Formula & Symmetry & Functional & Second-order elastic constant C$_{11}$ [GPa] & Second-order elastic constant C$_{12}$ [GPa] & Second-order elastic constant C$_{13}$ [GPa] & Second-order elastic constant C$_{22}$ [GPa] & Second-order elastic constant C$_{23}$ [GPa] & Second-order elastic constant C$_{33}$ [GPa] \\
\hline
C2H10CeCl3O3 & P-1 & r2SCAN+rVV10 & 36.9 & 15.5 & 12.7 & 56.0 & 13.9 & 29.9 \\